{"compound": "4H-silicon carbide", "system": "point defect Be_Si, polytype 4H, total charge Q = -1, local symmetry Cs", "method": "r²SCAN", "mean distance from Be to 3 C neighbours (for the defect's Be) [Å]": 1.832, "net spin moment [μB]": 1}